Task: estimate the r2SCAN+rVV10 result for the reaction SnH2* → SnH* + H* (decomposition of an adsorbed fragment; the group's H moves to a surface Si atom that is two bonds from its site) bridging the two atoms of one dimer (Si and Si) on otherwise clean Si(001)-2×1 (2.36 nm² cell) (remark: the path was followed in a higher electronic state).
Answer: change in zero-point energy on reaction 0.01 eV

Task: estimate the r2SCAN+rVV10 result for the reaction SiH2CH3* → SiH2* + CH3* (decomposition of an adsorbed fragment; the group's CH3 moves to a surface Si atom that is three or more bonds from its site, and its Si atom bonds to a surface Ge atom that is two bonds from its site) at the two atoms of one dimer (Si-SiH2CH3 and Si-H) on otherwise clean Si0.5Ge0.5(001)-(2×1) coherently strained to Si (−2.0% strain) (2.36 nm² slab cell) (remark: a state with two lone dangling bonds may have a lower, spin-polarized form; one random arrangement of the alloy).
Answer: change in zero-point energy on reaction 0.00 eV